Computed values

crystal, system, functional, remark, maximum depth d_max of Cl below the topmost host atom (negative above it) [Å], peak slab-atom recoil energy [eV]
two-dimensional WS₂ monolayer, "one impact of a neutral 5 eV Cl atom, normal incidence, impact line 0.49 Å from a top S atom and 1.42 Å from a W atom 1.6 Å below the top, slab at 0 K", RPBE molecular dynamics, "not checked against measurements; one trajectory, not a mean", -1.34, 2.07